GeSb2Te4 (GST124) in C2/m, No. 12, carriers: holes, per-atom: 0.05 / DFT-r2SCAN / r2SCAN superconducting transition temperature at a doping of 0.05 holes per atom: 0.8 K / superconducting critical temperature Tc at a hole doping of 0.05 per atom (anisotropic theory, r2SCAN): 0.8 K / e-ph coupling parameter for 0.05 doped holes per atom using the r²SCAN functional: 0.46 / Allen–Dynes log-average phonon frequency (0.05 holes/atom, r2SCAN): 8.5 meV
magnesium tin telluride MgSn3Te4 in R3m, No. 160, carriers: holes, per-atom: 0.05 / DFT-r2SCAN / r2SCAN superconducting transition temperature at a doping of 0.05 holes per atom: 0.4 K / superconducting critical temperature Tc at a hole doping of 0.05 per atom (anisotropic theory, r2SCAN): 0.4 K / e-ph coupling parameter for 0.05 doped holes per atom using the r²SCAN functional: 0.41 / Allen–Dynes log-average phonon frequency (0.05 holes/atom, r2SCAN): 7.4 meV
GeAs2 (germanium diarsenide) in P-42_1m, No. 113, carriers: holes, per-atom: 0.05 / DFT-r2SCAN / r2SCAN superconducting transition temperature at a doping of 0.05 holes per atom: 0.0 K / superconducting critical temperature Tc at a hole doping of 0.05 per atom (anisotropic theory, r2SCAN): 0.0 K / e-ph coupling parameter for 0.05 doped holes per atom using the r²SCAN functional: 0.23 / Allen–Dynes log-average phonon frequency (0.05 holes/atom, r2SCAN): 10.9 meV
SnBi2AgTlSe5 in R3m, No. 160, carriers: holes, per-atom: 0.05 / DFT-r2SCAN / r2SCAN superconducting transition temperature at a doping of 0.05 holes per atom: 12.8 K / superconducting critical temperature Tc at a hole doping of 0.05 per atom (anisotropic theory, r2SCAN): 13.3 K / e-ph coupling parameter for 0.05 doped holes per atom using the r²SCAN functional: 1.69 / Allen–Dynes log-average phonon frequency (0.05 holes/atom, r2SCAN): 7.6 meV
3R-MoTe2 in R3m, carriers: holes, per-atom: 0.05 / DFT-r2SCAN / r2SCAN superconducting transition temperature at a doping of 0.05 holes per atom: 3.8 K / superconducting critical temperature Tc at a hole doping of 0.05 per atom (anisotropic theory, r2SCAN): 4.8 K / e-ph coupling parameter for 0.05 doped holes per atom using the r²SCAN functional: 0.92 / Allen–Dynes log-average phonon frequency (0.05 holes/atom, r2SCAN): 5.9 meV [experiment: MoTe2 (Td, Pmn21): superconducting temperature = 0.5 K (exfoliated trilayer)]
chalcopyrite magnesium silicon arsenide in I-42d, No. 122, carriers: holes, per-atom: 0.05 / DFT-r2SCAN / r2SCAN superconducting transition temperature at a doping of 0.05 holes per atom: 2.9 K / superconducting critical temperature Tc at a hole doping of 0.05 per atom (anisotropic theory, r2SCAN): 3.1 K / e-ph coupling parameter for 0.05 doped holes per atom using the r²SCAN functional: 0.54 / Allen–Dynes log-average phonon frequency (0.05 holes/atom, r2SCAN): 18.1 meV
mercury tin selenide HgSn2Se3 in C2/c, No. 15, carriers: holes, per-atom: 0.05 / DFT-r2SCAN / r2SCAN superconducting transition temperature at a doping of 0.05 holes per atom: 5.0 K / superconducting critical temperature Tc at a hole doping of 0.05 per atom (anisotropic theory, r2SCAN): 5.4 K / e-ph coupling parameter for 0.05 doped holes per atom using the r²SCAN functional: 0.93 / Allen–Dynes log-average phonon frequency (0.05 holes/atom, r2SCAN): 7.2 meV
cinnabar (mercuric sulfide), carriers: holes, per-atom: 0.05 / DFT-r2SCAN / r2SCAN superconducting transition temperature at a doping of 0.05 holes per atom: 0.0 K / superconducting critical temperature Tc at a hole doping of 0.05 per atom (anisotropic theory, r2SCAN): 0.0 K / e-ph coupling parameter for 0.05 doped holes per atom using the r²SCAN functional: 0.19 / Allen–Dynes log-average phonon frequency (0.05 holes/atom, r2SCAN): 7.8 meV
tetradymite-type Sb2Te2Se in R-3m, carriers: holes, per-atom: 0.05 / DFT-r2SCAN / r2SCAN superconducting transition temperature at a doping of 0.05 holes per atom: 0.3 K / superconducting critical temperature Tc at a hole doping of 0.05 per atom (anisotropic theory, r2SCAN): 0.3 K / e-ph coupling parameter for 0.05 doped holes per atom using the r²SCAN functional: 0.38 / Allen–Dynes log-average phonon frequency (0.05 holes/atom, r2SCAN): 8.0 meV
Li2HgSiSe4 in Pmn21, carriers: holes, per-atom: 0.05 / DFT-r2SCAN / r2SCAN superconducting transition temperature at a doping of 0.05 holes per atom: 1.1 K / superconducting critical temperature Tc at a hole doping of 0.05 per atom (anisotropic theory, r2SCAN): 1.2 K / e-ph coupling parameter for 0.05 doped holes per atom using the r²SCAN functional: 0.54 / Allen–Dynes log-average phonon frequency (0.05 holes/atom, r2SCAN): 8.5 meV